Calculated properties

crystal; symmetry; theory; result
YIr(CN)4; I4/m; r2SCAN+rVV10; "density 3.98 g/cm³; energy above competing phases 262 meV/atom; cohesive energy 6.48 eV/atom"
InSi18As6; P1; DFT-r2SCAN; "density 3.35 g/cm³; energy above competing phases 70 meV/atom; cohesive energy 4.16 eV/atom; states at Fermi level 0.21 per eV per atom"
CsPaO3; Pm-3m; DFT-PBEsol; "density 8.02 g/cm³; energy above competing phases -122 meV/atom"
SmNi2Si2; I4/mmm; DFT-r2SCAN; "density 7.06 g/cm³; energy above competing phases -59 meV/atom; states at Fermi level 0.60 per eV per atom"